Computed values

We ran r²SCAN+rVV10 on NaTlBi [Pnma] and found that its bulk modulus is 23 GPa.

When a (110)-oriented Li2Pt3B surface [#212] is calculated with r²SCAN, the electron work function is 3.9 eV.

When ThNBr [P4/nmm] is calculated with r²SCAN+rVV10, the theoretical density is 8.52 g cm⁻³, the energy above the convex hull of competing phases is -339 meV per atom and the cohesive energy per atom is 6.48 eV per atom.

We ran r²SCAN on Ag2Al3 [Immm] and found that its net magnetic moment μ is 0.0 μB per atom.